Crystal & Space group & Case & Method & Remark & Result \\
\hline
barium vanadium selenide Ba₃V₂Se₈ & R3̄m & - & r2SCAN+rVV10 & - & Ba 5p orbital occupancy per atom 6.0; band center ε_5p − E_VBM of occupied Ba states -13.05 eV; V 3d orbital occupancy per atom 3.8; band center ε_3d − E_VBM of occupied V states -2.50 eV; Se 4p orbital occupancy per atom 4.8; band center ε_4p − E_VBM of occupied Se states -2.23 eV \\
Hf-Rh-Zn compound Hf₆RhZn₅ & Immm & - & DFT (r2SCAN) & - & calculated electronic band gap Eg with SOC included 0.00 eV \\
Ag3InZrTe4 & P-43m & - & r2SCAN+rVV10 & - & principal EFG component Vzz at the Ag site -2.73 ×10²¹ V/m²; quadrupole asymmetry parameter for silver 0.00; principal EFG component Vzz at the In site 0.00 ×10²¹ V/m²; principal EFG component Vzz at the Zr site 0.00 ×10²¹ V/m²; principal EFG component Vzz at the Te site -7.67 ×10²¹ V/m²; quadrupole asymmetry parameter for tellurium 0.00 \\
MgFe₂SbO₆ & P1 & - & r2SCAN+U & - & net μ_spin (SOC) 1.00 μB per formula unit \\
ordered Cs₀.₇₅Li₀.₂₅Sn & Cmcm & 119Sn Mössbauer spectrum & DFT (r2SCAN) & - & average isomer shift relative to CaSnO₃ or SnO₂ 2.31 mm/s \\
Zr-Pd-Cu-Al compound ZrPdCuAl & P6₃mc & - & DFT (r2SCAN) & - & interband ε2 at 0.5 eV 42; interband ε2 at 0.75 eV 30; interband ε2 at 1 eV 25; interband ε2 at 1.25 eV 18; interband ε2 at 1.5 eV 13; interband ε2 at 2 eV 15 \\
sodium manganese titanium sulfide NaMnTiS₄ & P2/m & - & DFT (r2SCAN) & - & net magnetization 0.57 μB/atom \\
ordered Sr₀.₅Ca₁.₅Au & C2/m & - & DFT (r2SCAN) & - & plasma frequency ωp 2.75 eV; rms Fermi velocity ⟨v_F²⟩^(1/2) 3.74 ×10⁵ m/s; ρλ 26.6 ×10⁻¹⁶ Ω m²; minimum unscreened plasma frequency 2.62 eV; maximum plasma frequency 2.99 eV; resistivity–mean free path product along the best axis 22.6 ×10⁻¹⁶ Ω m² \\
NiCu & P4/nmm & - & DFT (r2SCAN) & - & Cu quadrupolar coupling constant CQ (absolute value) 0.482 MHz; Cu NQR frequency ν_NQR (highest line) 0.241 MHz \\
U-Rh-Al compound URhAl & P6̄2m & - & DFT (r2SCAN) & - & λ at the reflectance dip 440 nm; reflectance at the dip 46 % \\
BaPt2Al3 & Cmcm & - & DFT (r2SCAN) & - & atomic volume 20.1 Å³ per atom \\
ErLuAg2O4 & P-3m1 & - & r2SCAN shifted to the HSE06 gap & 4f levels left out & lowest photon energy with direct absorption coefficient α_dir ≥ 1 μm⁻¹ 4.76 eV; calculated onset energy in excess of the band gap Eg 1.15 eV; lowest photon energy with direct absorption coefficient α_dir ≥ 10 μm⁻¹ 4.83 eV; optical absorption coefficient for vertical transitions at a wavelength of 589 nm 0.00 per μm; photovoltaic efficiency limit of a 0.5 μm film from direct optical transitions 0.0 % \\